Task: estimate the HSE result for tetragonal Zn4SnSe5 [I4/mmm] (at the lattice parameters of Cd4SnSe5).
Answer: density of states within about 0.2 eV of the Fermi level 0.146 states/eV per atom

Task: estimate the PBEsol0 result for triclinic CuAgZnSiSTe3 [P1] ((001) biaxial strain, ε = +0.8%).
Answer: calculated smallest direct gap 1.669 eV

Task: estimate the r²SCAN result for cubic Mn3InC [Pm-3m].
Answer: calculated band gap 0.0 eV

Q: What does GGA-PBEsol give for trigonal HfMoTiN3 [P-3m1]?
A: The bulk modulus is 306 GPa.